Computed values

Within PBEsol, a neutral helium vacancy defect in CaHe2ZrF6 (Fm-3m) (supercell of 40 atoms) is found to have a calculated largest energy gap near the Fermi level of 6.997 eV and a calculated E_gap (HOMO-LUMO) of 6.997 eV.

A neutral titanium vacancy defect (site 2 of 2) in Ti6NbMoC4 (R3m) (vs. pure elements, 24 atoms/cell) was studied in MACE-MPA-0 (machine-learned potential), where its formation energy equals 4.09 eV.

Within r2SCAN+SOC, a zinc-on-platinum substitution (4-fold site) in Pd3Pt2NiGe3 (Pm) (1 out of 8) (remark: doubtful: it includes the strain energy of another functional's geometry) is found to have a ΔE_sub of 0.88 eV.

Neutral interstitial hydrogen in MgCd2SeTe2 (P3m1) (vs. pure elements, 36 atoms/cell) was studied in HSE06 (remark: doubtful: it includes the strain energy of another functional's geometry), where its formation energy equals 1.89 eV.

Within PBEsol+SOC, Ba2UMnS2O4 (I4/mmm) (remark: doubtful: the cell and its end members may not have kept one structure) is found to have an enthalpy of mixing ΔH_mix from the Fm-3m end members Ba2UMnO6 and Ba2UMnS6 of 62.21 meV per atom.

Within HISS, a neutral Al vacancy (5-fold site) in LaGaAl3 (I4mm) (45-atom cell) is found to have a N(E) within ~0.4 eV of E_F of 0.368 states/eV per atom.

A germanium-on-silicon substitution in NaAlSi (P4/nmm) (1 out of 8) was studied in BLYP (remark: doubtful: it includes the strain energy of another functional's geometry), where its ΔE_sub equals -0.26 eV.

A neutral gallium vacancy defect in AuGaSe2 (Cc) (supercell of 32 atoms) was studied in PBEsol, where its mean radial shift ⟨Δr⟩ of the defect's first neighbours (negative if inward) equals -0.249 Å and its maximum host-atom displacement equals 1.118 Å.

Within SG4, Y3PdZn2(110) surface (P4/mmm) (5.0 Å thick layer) is found to have a N(E) within ~0.2 eV of E_F of 1.204 states/eV per atom.

Within r²SCAN, a neutral chlorine antisite on the thallium site in Tl2PdClBr3 (Amm2) (supercell of 28 atoms) is found to have a mean radial shift ⟨Δr⟩ of the defect's first neighbours (negative if inward) of -0.020 Å and a maximum host-atom displacement of 0.480 Å.

CrAlF6 (P-31c) was studied in optB88-vdW, where its maximum site-projected spin moment equals 2.725 Bohr magnetons.

Within r2SCAN+rVV10, La2W3O12 (C2/c) is found to have a ΔE_f of -2.89 eV/atom. Experimentally, La2W3O12 (C2/c) has a formation enthalpy of -4540 kJ/mol, or -2.768 eV/atom.

Ba3Pd2Zn4(001) surface (C2/m) (8.8 Å thick layer) was studied in LDA, where its surface formation energy equals 0.81 J/m2.

Within r2SCAN+SOC, CuGePSe (R3m) is found to have a N(E) within ~0.4 eV of E_F of 0.172 states/eV per atom.

A neutral ruthenium antisite on the germanium site in RuCo3Ge3Si (R3) (supercell of 32 atoms) was studied in vdW-DF2, where its N(E) within ~0.4 eV of E_F equals 0.761 states/eV per atom, its total spin magnetic moment of the cell equals 0.002 Bohr magnetons and its maximum site-projected spin moment equals 0.001 Bohr magnetons.

Ni substituting for Si in ScZr4TiSi4 (P4/m) (1 in 16) was studied in r²SCAN, where its length of lattice vector a equals 6.983 Å, its unit cell dimension c equals 3.731 Å, its mean dopant-site bond length (CN = 9) equals 2.726 Å and its volumetric strain based on volume per atom equals -0.300 %.

Fr5Br2I3 (C2/m) was studied in PBEsol, where its volume equals 54.8 Å³ per atom.

Within HSE03, an ultrathin sheet of ZrMoSe4 (Cm) (2 layers thick) is found to have a calculated E_g of 0.51 eV.

Within mBEEF, Pd6AlCd (P4/mmm) is found to have a volume of 15.1 Å³ per atom.

Within r²SCAN, an aluminum-on-rhodium substitution in Rh3Bi2S2 (R-3m) (1 out of 12) is found to have a length of lattice vector a of 5.959 Å, a unit cell dimension c of 13.46 Å, a mean dopant-site bond length (CN = 2) of 2.265 Å and a volumetric strain based on volume per atom of 1.468 %.

A tellurium-on-sulfur substitution (4-fold site) in MgV4S8 (F-43m) (1 out of 32) was studied in HSE06, where its ΔE_sub equals 0.78 eV.

Within PET-OMat-S (machine-learned potential), a neutral bromine vacancy defect (site 1 of 2) in Cu2HgBr3I (Cm) (vs. pure elements, 35 atoms/cell) is found to have a formation energy of 1.28 eV.

A vanadium-on-tantalum substitution in TaWMo3 (I4mm) (with 11.1% vanadium) was studied in r²SCAN, where its length of lattice vector a equals 3.169 Å, its unit cell dimension c equals 15.94 Å, its mean dopant-site bond length (CN = 8) equals 2.752 Å and its volumetric strain based on volume per atom equals -0.555 %.

A sulfur-on-boron substitution (next to 2 B) in W3RhB3 (Cmcm) (1 out of 18) was studied in r2SCAN-L, where its N(E) within ~0.4 eV of E_F equals 0.396 states/eV per atom.

YbNi2Si2 (I4/mmm) was studied in PBEsol (remark: doubtful: the average over energy may be far from the value at the Fermi level itself, and can even change the other way), where its N(E) within ~0.4 eV of E_F equals 2.489 states/eV per atom.

Within HSEsol, Si substituting for P in Na3Sr3P2Sb (P31m) (1 in 6) is found to have a calculated largest energy gap near the Fermi level of 0.652 eV, a total spin magnetic moment of the cell of 1 Bohr magnetons and a maximum site-projected spin moment of 0.172 Bohr magnetons.

A thin (10-10)-oriented layer of YPt2Ga (ca. 11 Å thick, in the ordered crystal's own setting, outermost Pt sites occupied by Au) was studied in r²SCAN, where its N(E) within ~0.2 eV of E_F equals 0.511 states/eV per atom.

Au2Al(010) surface (Cmc2_1) (4.4 Å thick layer) was studied in PET-OMat-S (machine-learned potential), where its surface formation energy equals 0.86 J/m2.

RbCuMnTe2 (F222) was studied in HLE17, where its net spin moment equals 1.00 μB/atom.

Within PET-OMat-S (machine-learned potential), MgFeRhPt(110) surface (F-43m) (8.6 Å thick layer) is found to have a surface formation energy of 1.50 J/m2.

Within DD-PBE0, SrV2O6 (C2/m) is found to have a calculated largest energy gap near the Fermi level of 4.476 eV and a calculated E_gap (HOMO-LUMO) of 4.476 eV.

Within r²SCAN, a zinc-on-gallium substitution in MgLa2Ga2 (P4/mbm) (1 out of 12) is found to have a ΔE_sub of 0.71 eV.